Computed values

[r2SCAN] LiPaTiO5 (space group C2/c, #15): energy offset between the first and second valence bands = 0.16 eV
[r2SCAN+rVV10] RuC4O4 (space group Ibam): energy offset between the first and second valence bands = 0.67 eV